Computed values

Within PBEsol, the band of the O-H stretch of OH bonded to Si (the lower in wavenumber of 2 such; one mode per cell) at the reacting site after the step O-H* + SiH2I2 → O-SiH2I* + HI on (101) surface of α-cristobalite SiO2 with 4.9 Q³ silanols/nm² (1.6 nm² cell) (remark: such values missed their lab check in r2SCAN+rVV10; the product may have lower forms) is found to have a harmonic wavenumber of 3508 cm-1. Within rev-vdW-DF2, the band of the symmetric Ge-H stretch of GeH2 bonded to Ge (one mode per cell) at the reacting site after the step Ge2H6(g) → Ge2H5* + H* (at neighbouring atoms of two dimers in one row (bare Si and bare Si)) on bare silicon (001) surface with a 2×1 reconstruction (2.4 nm² cell) (remark: the product may have lower forms) is found to have a harmonic wavenumber of 2052 cm-1.